According to PBEsol on HSE06 geometries, Ge on Ga's site next to Mn on Ga's site in wurtzite GaN (space group P63mc) (charge 0, spin 5/2, about C1 symmetry) has a net spin on all the Ga atoms of 0.16 electrons, a net spin on all the Ge atoms of 0.02 electrons, a net spin on all the Mn atoms of 4.35 electrons and a net spin on all the N atoms of 0.48 electrons.